First-principles data

1. Nb substituting for one Si atom at a depth of 0.6 Å in Co/Si-terminated CoSi(100): r²SCAN+rVV10 on rescaled rev-vdW-DF2 geometries (remark: the same calculation in rev-vdW-DF2 missed its lab check on pure metals; the slab may have a lower magnetic state) segregation energy E_seg with respect to the same type of site at a depth of 4.4 Å (negative if this site is favoured) -0.67 eV
2. InAs in F4̄3m, C on As's site at the antiphase boundary on (110), after sliding sideways from the ideal structure, charge -1: HSE06 on r²SCAN geometries (remark: not checked against measurements; the reference site may not be converged) E_seg at the site nearest the fault plane, negative for binding -0.057 eV, ΔE_seg (most favorable site near the fault, negative = segregation favored) -0.065 eV
3. Cu in Fm3̄m, Nb on Cu's site at the coherent twin boundary on (111): RPBE on r²SCAN geometries (remark: not checked against measurements) E_seg at the site nearest the fault plane, negative for binding 0.047 eV, ΔE_seg (most favorable site near the fault, negative = segregation favored) -0.004 eV
4. SiC in P6₃mc, Ti on Si's site at the quadruple Shockley stacking fault (4,4) on (0001), 4H polytype, Zhdanov numbers counted towards the Si face, charge 0: PBEsol on rescaled r²SCAN geometries (VASP) (remark: not checked against measurements) stacking-fault segregation energy (site closest to the fault plane, bulk k-site reference, negative if favorable) 0.082 eV, segregation energy at the most favorable site near the fault (relative to the bulk cubic site, negative if bound) 0.008 eV
5. one As atom filling a single Nb vacancy 3.3 Å beneath the Si-terminated (101̄2) facet of NbSi₂: rev-vdW-DF2 (remark: this method missed its lab check on pure metals; metastable, as a structure with a displaced host atom lies lower; reference state: metastable, as a structure with a displaced host atom lies lower) segregation energy E_seg with respect to the same type of site at a depth of 4.1 Å (negative if this site is favoured) -0.27 eV
6. AlN in P6₃mc, Sb on Al's site at the I2 stacking fault on (0001), charge 0: HSE06 on r²SCAN geometries (remark: not checked against measurements; a lower structure may be missing) E_seg at the site nearest the fault plane, negative for binding -0.477 eV
7. GaP in F-43m, Al on Ga's site at the coherent twin boundary on (111), a rotation twin, charge 0: PBEsol on rescaled r²SCAN geometries (VASP) (remark: not checked against measurements) E_seg at the site nearest the fault plane, negative for binding 0.001 eV, ΔE_seg (most favorable site near the fault, negative = segregation favored) -0.009 eV
8. Ru in Fm-3m, Ta on Ru's site at the coherent twin boundary on (111): r2SCAN (remark: not checked against measurements) E_seg at the site nearest the fault plane, negative for binding 0.085 eV, ΔE_seg (most favorable site near the fault, negative = segregation favored) -0.058 eV